DFT results

r²SCAN run on Ca3Tb2PuN6 (C2/m, No. 12) finished: absolute local spin moment on Pu with SOC included and 4f moments omitted = 2.15 Bohr magnetons, total spin moment without the 4f contribution (with SOC) = 1.90 μB per formula unit
r2SCAN+rVV10 run on Cs3Pr3NpS8 (R-3m, No. 166) finished: absolute local spin moment on Np with SOC included and 4f moments omitted = 2.78 Bohr magnetons